r²SCAN predicts that an isolated 3.06 nm thick (110) slab of Au (Fm-3m, #225) (21 monolayers) has a density of states at the Fermi level of 0.292 states/(eV atom). RPBE on rescaled r²SCAN geometries gives an isolated [110] wire in vacuum, 1.55 nm in diameter, of Al3Sc (Pm-3m, #221) (64 atoms per unit cell, composition Al48Sc16) a density of states at the Fermi level of 0.490 states/(eV atom). r²SCAN on PBEsol geometries predicts that silicon atoms randomly occupying molybdenum lattice sites in Mo2N (I41/amd, #141) (Mo-site fraction 5%, overall site fraction 3.1/100) (remark: the perfect host distorts too; even the perfect host changes shape in PBEsol, so it may not keep this structure) has a density of states at the Fermi level of 0.53 states/(eV atom). GGA-PBEsol predicts that chlorine atoms randomly occupying carbon lattice sites in TiC (Fm-3m, #225) (C-site fraction 24%, overall site fraction 12.0/100) has a density of states at the Fermi level of 0.39 states/(eV atom). PBEsol on rescaled r²SCAN geometries predicts that an isolated [010] wire in vacuum, 0.95 nm in diameter, of TiSi2 (Fddd, #70) (axes chosen so that a < b < c, 42-atom Ti14Si28 repeat unit) (remark: partly reconstructed from the ideal cut) has a density of states at the Fermi level of 0.537 states/(eV atom). r²SCAN gives an isolated 0.67 nm thick (010) slab of NiSi (Pnma, #62) (thickness: 4 atomic layers, adsorbate: N (ordered, top side only), coverage: 3.5 atoms/nm²) a N(EF) per atom of the conductor of 0.283 states/(eV atom). PBEsol + non-self-consistent spin-orbit coupling on rescaled r²SCAN geometries gives a free-standing 1.41 nm thick (110) film of Nb (Im-3m) (6 atomic layers) a density of states at the Fermi level of 1.38 states/(eV atom). PBEsol on rescaled r²SCAN geometries gives a free-standing 2.22 nm thick (111) film of Ir (Fm-3m) (10 atomic layers) a density of states at the Fermi level of 1.09 states/(eV atom). r²SCAN gives a free-standing 1.47 nm diameter [100] nanowire of IrAl (Pm-3m) (38 atoms per repeat, as Al19Ir19) a density of states at the Fermi level of 0.362 states/(eV atom). r²SCAN gives a free-standing 0.45 nm diameter [010] nanowire of Ru2Si (Pnma) (5 atoms per repeat, as Ru3Si2) (remark: magnetic here, unlike the bulk, perhaps spuriously; a lower magnetic state may have been missed) a density of states at the Fermi level of 0.351 states/(eV atom). PBEsol on rescaled r²SCAN geometries gives an isolated [100] wire in vacuum, 1.01 nm in diameter, of W (Im-3m, #229) (16 atoms in one repeat length) a density of states at the Fermi level of 0.973 states/(eV atom). r²SCAN on PBEsol geometries predicts that aluminum atoms randomly occupying rhenium lattice sites in Al6Re (Cmcm, #63) (Re-site fraction 43%, overall site fraction 6.1/100) (remark: the perfect host distorts too) has a density of states at the Fermi level of 0.34 states/(eV atom).